crystal & case & method & remark & ΔE_B(Ga 1s, initial state) with respect to the pristine-film Ga average [eV] & initial-state gallium 1s core-electron binding energy minus that of the same atom without the defect [eV] \\
\hline
gallium zinc oxide (amorphous, 5 Ga per 1 Zn) & Ga atom (bonded to 5 O; 3.85 Å from the defect) at an O vacancy with one H 2.4 Å away (charge -1; as H on metal; the missing O was bonded to 3 Ga; the metals nearest to the vacant site are Ga at 1.5 Å, Ga at 1.7 Å, Ga at 2.1 Å, Ga at 3.1 Å and Zn at 3.4 Å) & r2SCAN & not checked against measurements; a learned potential made the glass; metals trap two of the electrons; without the cell's charged background, about 0.2 eV higher per unit of positive charge; with the core hole its sign may differ & -0.36 & -0.13 \\
indium gallium oxide (amorphous, 1 In per 5 Ga) & Ga atom (bonded to 5 O; 3.09 Å from the defect) at an O vacancy with two H 4.0 and 5.8 Å away (charge +2; as one H on metal and a hydroxyl; the missing O was bonded to 3 Ga; the metals nearest to the vacant site are Ga at 2.1 Å, Ga at 2.2 Å, Ga at 2.6 Å, Ga at 2.8 Å and Ga at 3.0 Å) & r2SCAN & not checked against measurements; a learned potential made the glass; includes a lasting rearrangement of the glass; without the cell's charged background, about 0.2 eV higher per unit of positive charge; with the core hole its sign may differ & 0.20 & 0.17 \\